Q: What does RPA, on RPBE's structures give for the N2 Ta1 Ti3 (100) surface in Cmcm, No. 63?
A: The adsorption energy of CO in the RPA is -2.29 eV.

Task: estimate the RPA, on RPBE's structures result for the (001) surface of TiNiP2 in Pnma.
Answer: adsorption energy of CO in the RPA -0.62 eV